Calculated properties

tetragonal V4Pd5Pt4 [I4/m]; r2SCAN+SOC; orbital moments (spins along c, Pt) 0.002 μB; orbital moments (spins along a, V) 0.045 μB
monoclinic KYBeF6 [P21/m], temperature: 300 K; r2SCAN; lattice thermal conductivity (b) 1.8 W/(m K); lattice thermal conductivity (c) 1.1 W/(m K)
orthorhombic MoCr2Si6 [C222]; HSE06+SOC; undoped Seebeck coefficient (600 K) 133 μV/K; undoped Seebeck coefficient (900 K) 181 μV/K
hexagonal Ca3AuAl3Sn2 [P-62m]; r2SCAN; field gradient Vzz (Au) -1.04 ×10²¹ V/m²; field gradient's asymmetry (Au) 0.00
tetragonal TiCrRh6 [P4/mmm]; r2SCAN+SOC; magnetic anisotropy constant 0.061 MJ/m³; magnetic anisotropy energy 0.042 meV per magnetic atom
Hf2IrIn [P4/mmm]; r2SCAN; quadrupole coupling size (Ir) 440 MHz; highest NQR line (Ir) 220 MHz
monoclinic SrIrGa [C2/m]; r2SCAN; quadrupole coupling size (Ir) 51.5 MHz; highest NQR line (Ir) 26.2 MHz
tetragonal MgPt2Al9 [I41/amd]; r2SCAN; field gradient Vzz (Pt) 6.23 ×10²¹ V/m²; field gradient's asymmetry (Pt) 0.96
monoclinic La2AuGa2 [C2/m]; r2SCAN; field gradient Vzz (Au) 31.7 ×10²¹ V/m²; field gradient's asymmetry (Au) 0.30; quadrupole coupling size (Au) 419 MHz; highest NQR line (Au) 213 MHz
CaMn2O4 marokite; r2SCAN; mean spins with what they induce (Mn) 3.93 μB
orthorhombic TiFe4Ga3 [Pmmm]; r2SCAN+SOC; magnetic anisotropy constant 0.30 MJ/m³; magnetic anisotropy energy 0.050 meV per magnetic atom; magnetic anisotropy field 0.77 T; magnetic hardness parameter 0.62; bound on the energy product 194 kJ/m³
tetragonal Cu2CdO4 [I41/a]; GW (G₀W₀@r2SCAN); calculated band gap 1.2 eV
ZnSn2O5 [Cmcm], Cl on O's site, site 4c at 0 0.78 0.25, in the growth that favours it most; r2SCAN with HSE06 band edges; formation energy with Fermi level in mid gap 0.00 eV
monoclinic V2WO8 [Cm]; r2SCAN; electron polaron mass 4.5 m_e
Hf/AlN (0001) metal-semiconductor junction; r2SCAN; interface energy 0.21 J/m²
tetragonal BaWO4, Cl replacing O (Cl_O), in the growth environment that most promotes this defect; r2SCAN with HSE06 band edges; formation energy with Fermi level at valence band top (charge +1) -2.02 eV; formation energy with Fermi level at valence band top (charge 0) 2.07 eV
orthorhombic K2LiAlP2 [Ibam], Tm replacing Li (Tm_Li); HSE06 (remark: 4f levels left out); transition level above valence band (+2/+1) 1.62 eV; transition level below conduction band (+2/+1) 1.02 eV; transition level above valence band (+1/0) 2.32 eV; transition level below conduction band (+1/0) 0.32 eV
HfP2O7 [Pa-3], holes; r2SCAN+SOC (remark: The holes are so heavy that they may hop rather than move in bands, which the calculation assumes); highest power factor over relaxation time (300 K) 9.4 ×10¹⁰ W/(m K² s); highest power factor over relaxation time (600 K) 8.8 ×10¹⁰ W/(m K² s); highest power factor over relaxation time (900 K) 9.4 ×10¹⁰ W/(m K² s)
tetragonal CaIrPdGe2 [I-4m2]; r2SCAN; field gradient Vzz (Ir) -9.47 ×10²¹ V/m²; field gradient's asymmetry (Ir) 0.00
monoclinic Cs2VTeSe2 [C2/m]; r2SCAN; mean spins by Hirshfeld partitioning (V) 0.57 μB
Sr2DyNbO6 [P21/c], W on Nb's site; r2SCAN with HSE06 band edges; emission width at 300 K (hole capture at charge 0) 0.67 eV
alpha-quartz GeO2, Y-Y pair (Y_Ge–Y_Ge); r2SCAN (remark: Y_Ge–Y_Ge(-2) is lower with its parts further apart; Y_Ge–Y_Ge(-2) may not be converged; Y_Ge can rearrange into a lower defect); binding energy (positive if they attract) (Y_Ge(-1) + Y_Ge(-1) → Y_Ge–Y_Ge(-2)) -0.15 eV
monoclinic CaScAlSiO6 [C2], conduction electrons; HSE06+SOC; Seebeck coefficient at 600 K (doping 1e+18 per cm³) -782 μV/K; Seebeck coefficient at 600 K (doping 1e+19 per cm³) -583 μV/K; Seebeck coefficient at 600 K (doping 1e+20 per cm³) -385 μV/K; Seebeck coefficient at 600 K (doping 1e+21 per cm³) -189 μV/K
tetragonal YPt2CuAl [I-4m2]; r2SCAN; field gradient Vzz (Pt) -28.0 ×10²¹ V/m²; field gradient's asymmetry (Pt) 0.06
orthorhombic La3RhAu [Cmcm], 197Au Mössbauer parameters; r2SCAN; quadrupole splitting (Au) -2.32 mm/s; field gradient Vzz (Au) -21.3 ×10²¹ V/m²; field gradient's asymmetry (Au) 0.39
cubic ordered In0.75Ga0.25P [P-43m], neutral Ga-site vacancy (V_Ga), under gallium-rich conditions; r2SCAN (remark: ends as P on Ga's site beside a vacancy of P); defect formation energy 4.0 eV
Yb3Ge5/GaAs (100) metal-semiconductor junction; r2SCAN; interface energy -0.02 J/m²
Pt8Cu2Au [C2/m], 197Au Mössbauer spectrum; r2SCAN; quadrupole splitting (Au) -0.28 mm/s; field gradient Vzz (Au) -2.59 ×10²¹ V/m²; field gradient's asymmetry (Au) 0.10
monoclinic BaSr2Zn2 [C2/c]; r2SCAN; net moment 0.0 μB per atom
blossite (Cu2V2O7), temperature: 300 K; r2SCAN; lattice thermal conductivity (a) 1.6 W/(m K); lattice thermal conductivity (b) 1.3 W/(m K); lattice thermal conductivity (c) 2.1 W/(m K)
NbRhIrPt [Pmmm], 193Ir Mössbauer spectrum; r2SCAN; quadrupole splitting (Ir) -0.64 mm/s; field gradient Vzz (Ir) -3.90 ×10²¹ V/m²; field gradient's asymmetry (Ir) 0.64
tetragonal Rb4PuO5 [I4/m]; r2SCAN; hole mass (along c) 17 m_e